Sc3AgIn2 (space group P4/mmm), (110) surface, 4.7 Å film | HSE06 | DOS within ~0.2 eV of E_F: 0.843 states/eV per atom
ZrS (space group P4/nmm), (100) surface, 12.5 Å thick | PBEsol | DOS within ~0.2 eV of E_F: 0.539 states/eV per atom
Ta₃Nb₄Mn (space group P4/mmm), (110) surface, 4.5 Å thick | r2SCAN (remark: doubtful: the cells may be in different spin or electronic states, so their differences needn't come from the stated change) | DOS within ~0.2 eV of E_F: 0.995 states/eV per atom
ErPt (space group Pnma), (100) surface, 3.5 Å thick | PBEsol+SOC | DOS within ~0.2 eV of E_F: 4.009 states/eV per atom | maximum atom-resolved spin moment: 2.336 Bohr magnetons | maximum absolute site-resolved orbital moment m_orb: 3.226 Bohr magnetons
La₃CoGa₃Sn₂ (space group P6̄2m), (101̄0) surface, 19.2 Å thick | PBEsol | DOS within ~0.2 eV of E_F: 0.632 states/eV per atom
Sc₂SbS (space group Pnma), (001) surface, 19.6 Å thick | vdW-DF-cx | DOS within ~0.2 eV of E_F: 0.651 states/eV per atom
V₂Ga, (110) surface slab, approximately 11 Å thick, with Ge on the outermost Ga sites | r2SCAN | DOS within ~0.2 eV of E_F: 0.685 states/eV per atom | spin polarization around the Fermi energy: 16.40 % | maximum atom-resolved spin moment: 1.521 Bohr magnetons
Mg₂InN (space group R3̄m), (112̄0) surface, 4.8 Å thick | r2SCAN | DOS within ~0.2 eV of E_F: 0.303 states/eV per atom